Computed values

At the DFT-LDA level, a BaFe2Se4(100) slab [No. 87] (11.5 Å thick film) (remark: doubtful) shows a work function of 5.1 eV.
At the DFT-LDA level, the (110) surface of YHf4Ru5 [P4/mmm] (9.1 Å film) shows a work function of 4.0 eV.
According to DFT (PBEsol), a LaCoSb2(101) slab [No. 129] (8.0 Å thick film) has a work function of 4.1 eV.
According to DFT (PBEsol), a (100) film of Pd7In (about 8 Å thick, with Cd for the outermost In) has a work function of 5.1 eV.
According to HSE12s+SOC, the (001) surface of MgZrSb [I4/mmm] (22.1 Å film) (remark: doubtful) has a work function of 3.5 eV.
According to optB88-vdW, a Sc3Hf2ZrN6(010) slab [No. 12] (14.3 Å thick film) has a work function of 3.0 eV.
At the DFT-LDA level, a (001) slab of K2NiF4-type potassium tetrafluorocobaltate(II) [No. 139] (6.5 Å thick film) shows a work function of 2.7 eV.
At the r2SCAN meta-GGA level, a V5Ge(100) slab [No. 65] (4.1 Å thick film) shows a work function of 4.6 eV.
According to SG4, a (110) film of Y2ZnIn (about 10 Å thick) has a work function of 3.6 eV.
At the DFT-LDA level, a Ni2SeTe2(001) slab [No. 2] (14.9 Å thick film) shows a work function of 4.8 eV.
According to r2SCAN meta-GGA, a ZrIr(001) slab [No. 63] (6.5 Å thick film) has a work function of 4.2 eV.
According to r2SCAN+D4, a CaAg2In(10-10) slab [No. 194] (4.1 Å thick film) (remark: doubtful) has a work function of 3.2 eV.
According to HISS, the (100) surface of FePd3Cu [Cmcm] (7.8 Å film) has a work function of 4.8 eV.
At the rev-vdW-DF2 level, an Au2Bi3(0001) slab [No. 194] (20.0 Å thick film) shows a work function of 4.4 eV.
At the r2SCAN meta-GGA level, a Zr2PtNi2(100) slab [No. 127] (6.9 Å thick film) shows a work function of 3.5 eV.
At the DFT (PBEsol) level, a EuPd3(111) slab [No. 221] (7.1 Å thick film) shows a work function of 3.9 eV.
According to DFT (PBEsol), a thin film exposing the (100) face of In8Se (ca. 11 Å thick) has a work function of 3.9 eV.
At the DFT (PBEsol) level, a neutral Mo vacancy (next to 6 S) in a sheet of Mo3S5Te (27-atom cell) (remark: doubtful) shows a work function of 4.8 eV.
At the DFT (PBEsol) level, the (11-20) surface of WMoCrC3 [P3m1] (4.3 Å film) shows a work function of 4.4 eV.
According to v2-sregTM, a Nb2CN(11-20) slab [No. 187] (7.5 Å thick film) has a work function of 4.1 eV.
At the HLE17 level, a thin film exposing the (100) face of TaIr2Ga (t_film ≈ 8 Å, surface ∥ parent {110}_tet) shows a work function of 5.3 eV.
At the HSE03 level, the (110) surface of CoPtZn2 [Fm-3m] (6.2 Å film) shows a work function of 4.7 eV.
At the r2SCAN meta-GGA level, an Y4RhNi(110) slab [No. 15] (12.4 Å thick film) shows a work function of 3.3 eV.
At the HSEsol level, a Ta2NbWC4(110) slab [No. 99] (11.1 Å thick film) shows a work function of 3.9 eV.
At the vdW-DF2 level, the (100) surface of LaZn3Si [I4mm] (8.3 Å film) shows a work function of 3.3 eV.
At the TM level, the (110) surface of AgTeF6 [Fm-3m] (9.1 Å film) (remark: doubtful) shows a work function of 6.3 eV.
According to vdW-DF2, a Sc2CoIn(110) slab [No. 123] (8.9 Å thick film) (remark: doubtful) has a work function of 4.1 eV.
According to HSE06 hybrid DFT, a CaCuSn(100) slab [No. 129] (6.7 Å thick film) has a work function of 3.6 eV.
According to DFT-LDA, a two-dimensional structure of TiSTe [No. 10] (N = 4 layers) has a work function of 5.4 eV.
At the r2SCAN+SOC level, the (11-20) surface of AuGa [P63/mmc] (5.8 Å film) shows a work function of 4.4 eV.
At the r2SCAN meta-GGA level, a Sc3AuAl2(110) slab [No. 123] (7.2 Å thick film) shows a work function of 4.0 eV.
According to DFT-LDA, the (001) surface of Ni8ZnSi2 [Immm] (5.3 Å film) has a work function of 5.1 eV.